First-principles data

crystal  system  functional  remark  difference in gas-referenced transition-state energy between the covered and clean surfaces (covered − clean) [eV]
reaction H2O2* → 2 OH* on Rh(111) precovered with 1.3 hfac per nm²  1.57 nm² cell, hfac: hexafluoroacetylacetonate  RPBE//rev-vdW-DF2  the saddle is mainly another motion than the bond's breaking; the clean surface's value is doubtful; the clean surface's cell may differ in width  -0.23
elementary step Al(CH3)2Cl* → Al(CH3)Cl* + CH3* on RhAl(110) (Al/Rh termination) precovered with 7.9 CH3 per nm²  1.01 nm² surface supercell  rev-vdW-DF2  this method missed its lab check on clean surfaces' barriers; it binds differently on the clean surface  3.50
HCOOH* → COOH* + H* on Ir(111) precovered with 1.9 hfac nm⁻²  1.61 nm² cell, hfac: hexafluoroacetylacetonate  rev-vdW-DF2  this method missed its lab check on clean surfaces' barriers; the clean surface's cell may differ in width  0.03
TiI4* → TiI3* + I* on Al3Ti(110), Al-terminated, 3.6 CH3CH(CH2)CH3 nm⁻² precoverage  1.4 nm² surface supercell  optB88-vdW//rev-vdW-DF2  the same calculation in rev-vdW-DF2 missed its lab check on clean surfaces' barriers; it binds differently on the clean surface  2.25
surface reaction SiH2I2* → SiHI2* + H* on the (110) face of CsCl-type RuSi with mixed Ru–Si termination and 3.1 preadsorbed PF3 per nm²  0.97 nm² surface supercell  optB88-vdW//rev-vdW-DF2  the same calculation in rev-vdW-DF2 missed its lab check on clean surfaces' barriers; the clean surface's value is doubtful  0.71
the reaction SiH3CH3* → SiH2CH3* + H* on Si-terminated PtSi(011) (axes b < a < c) precovered with 4.4 PF3 per nm²  1.58 nm² cell  rev-vdW-DF2  this method missed its lab check on clean surfaces' barriers; the layer has a lower arrangement that the search missed; counts from the reactant's rearranged layer; the search may have missed a lower arrangement of the layer  0.23
the reaction Al(CH3)2Cl* → Al(CH3)Cl* + CH3* on Al/Co-terminated CoAl(110) precovered with 14.3 Al per nm²  0.91 nm² cell  RPBE//rev-vdW-DF2  the clean surface's value is doubtful  -0.71
reaction MoCp(CO)2(NO)* → MoCp(CO)2* + NO* on Mo(110) precovered with 9.1 CO per nm²  1.75 nm² surface supercell  RPBE//rev-vdW-DF2  the barrier may be too high, as the path starts above the reactants' lowest state; the saddle has no imaginary mode on a rigid slab; a lower path, on which other bonds change too, may exist  3.44
reaction Co(tmeda)Cl2* → Co(CH3N(CH2)CH2CH2N(CH3)CH3)Cl2* + H* on Co/Si-terminated CoSi(100) precovered with 5.1 CH3 per nm²  1.56 nm² cell, tmeda: tetramethylethylenediamine  optB88-vdW//rev-vdW-DF2  the same calculation in rev-vdW-DF2 missed its lab check on clean surfaces' barriers; the barrier may be too low, as DFT didn't follow the whole path; the clean surface was searched harder than the layer; it binds differently on the clean surface  1.95
SiH3CH3* → SiH2CH3* + H* on Mo3Si(110), Si-terminated, 7.4 CH3 nm⁻² precoverage  1.35 nm² surface supercell  r2SCAN+rVV10//rev-vdW-DF2  the same calculation in rev-vdW-DF2 missed its lab check on clean surfaces' barriers; the layer has a lower arrangement that the search missed; the layer rearranges into a higher form than its reference, and a lower one may exist  1.11
the reaction Ni(CH2CHCH2)(Cp)* → Ni(CH2CHCH2)* + (Cp)* on Si-terminated NiSi2(111) precovered with 2.6 N(CH3)2 per nm²  1.15 nm² cell  RPBE//rev-vdW-DF2  the clean surface's value is doubtful; it binds differently on the clean surface  1.30
reaction NiCp(NO)* → Ni(NO)* + (Cp)* on Ni-terminated δ-Ni2Si(100) (axes b < a < c) precovered with 22.9 Ni per nm²  1.05 nm² surface supercell  optB88-vdW//rev-vdW-DF2  the same calculation in rev-vdW-DF2 missed its lab check on clean surfaces' barriers; the saddle has no imaginary mode on a rigid slab; the clean surface was searched harder than the layer  -1.77
reaction Ru(CH2CHCH2)2(cod)* → Ru(CH2CHCH2)2* + cod* on Ru(0001) precovered with 1.9 CH2CHCH2 per nm²  1.59 nm² cell, cod: 1,5-cyclooctadiene  rev-vdW-DF2  this method missed its lab check on clean surfaces' barriers; DFT didn't follow the whole path; the saddle is mainly another motion than the bond's breaking; the clean surface's value is doubtful  0.59
the reaction SiH3Cl* → SiH3* + Cl* on Si-terminated TaSi2(10-12) precovered with 7.9 Br per nm²  1.53 nm² cell  optB88-vdW//rev-vdW-DF2  the same calculation in rev-vdW-DF2 missed its lab check on clean surfaces' barriers; the layer has a lower arrangement that the search missed; the surface itself rearranges; the layer rearranges into a higher form than its reference, and a lower one may exist; may include a further rebuilding of the surface; it binds differently on the clean surface  2.26
reaction Si3H8* → SiH3SiHSiH3* + H* on Si-terminated MnP-type RhSi(011) (axes b < a < c) precovered with 4.4 PF3 per nm²  1.58 nm² surface supercell  rev-vdW-DF2  this method missed its lab check on clean surfaces' barriers; the clean surface was searched harder than the layer; it binds differently on the clean surface  0.40
SiH2I2(a) → SiH2I(a) + I(a) on Si-terminated t-WSi2(112) predosed to a coverage of 6.4 Br atoms/nm²  1.24 nm² surface supercell  rev-vdW-DF2  this method missed its lab check on clean surfaces' barriers; the layer has a lower arrangement that the search missed; the surface itself rearranges; the layer rearranges into a higher form than its reference, and a lower one may exist; it binds differently on the clean surface  1.87
decomposition of adsorbed SiHCl3 to adsorbed SiHCl2 and adsorbed Cl on silicon-terminated tetragonal MoSi2(112) with 8.1 preadsorbed chlorine atoms per square nanometer  1.24 nm² surface supercell  RPBE//rev-vdW-DF2  the layer has a lower arrangement that the search missed; the surface itself rearranges; the layer rearranges into a higher form than its reference, and a lower one may exist; may include a further rebuilding of the surface; it binds differently on the clean surface  2.97
surface reaction SiH2Cl2* → SiH2Cl* + Cl* on silicon-terminated CoSi2(111) precovered with 0.7 iPr-dad/nm²  1.49 nm² cell, iPr-dad: 1,4-diisopropyl-1,4-diazabutadiene  r2SCAN+rVV10//rev-vdW-DF2  the same calculation in rev-vdW-DF2 missed its lab check on clean surfaces' barriers; the clean surface was searched harder than the layer; the clean surface's cell may differ in width; it binds differently on the clean surface  -0.27
reaction Al(CH3)2Cl* → Al(CH3)Cl* + CH3* on Al-terminated γ-TiAl(110) precovered with 8.8 Cl per nm²  1.37 nm² surface supercell  rev-vdW-DF2  this method missed its lab check on clean surfaces' barriers; the layer has a lower arrangement that the search missed; the barrier may be far too high, as the path may not begin at the reactant's lowest pose; the saddle has no imaginary mode on a rigid slab; the surface itself rearranges; counts from the reactant's rearranged layer; the top may be too high, as its layer is in a higher form than the reactant's; the search may have missed a lower arrangement of the layer; may include a further rebuilding of the surface; the layer is metastable; the saddle is mainly another motion than the bond's breaking; it binds differently on the clean surface  2.56
the reaction Ni(iPr-amd)2* → Ni(CH3CH(CH2)NC(CH3)NCH(CH3)CH3)(iPr-amd)* + H* on Al/Ni-terminated NiAl(110) precovered with 4.9 C2H5 per nm²  1.64 nm² cell, iPr-amd: N,N'-diisopropylacetamidinate  rev-vdW-DF2  this method missed its lab check on clean surfaces' barriers; the barrier may be too high, as the path starts above the reactants' lowest state; the clean surface was searched harder than the layer; it binds differently on the clean surface  2.39
SiH3(ads) → SiH2(ads) + H(ads) on Si-terminated IrSi(011), axes b < a < c, at an Si precoverage of 15.3 nm⁻²  1.57 nm² surface supercell  RPBE//rev-vdW-DF2  the layer is metastable; the clean surface's value is doubtful  0.82
reaction Ti(CH3)2Cp2* → Ti(CH3)2(Cp)* + (Cp)* on Si-terminated C54-TiSi2(111) precovered with 5.5 I per nm²  1.82 nm² surface supercell  r2SCAN+rVV10//rev-vdW-DF2  the same calculation in rev-vdW-DF2 missed its lab check on clean surfaces' barriers; DFT didn't follow the whole path; it binds differently on the clean surface  0.25
reaction Ni(iPr-amd)2* → Ni(CH3CH(CH3)NC(CH2)NCH(CH3)CH3)(iPr-amd)* + H* on Ni/Si-terminated NiSi(111) precovered with 0.6 iPr-amd per nm²  1.54 nm² cell, iPr-amd: N,N'-diisopropylacetamidinate  RPBE//rev-vdW-DF2  the clean surface was searched harder than the layer; it binds differently on the clean surface  1.80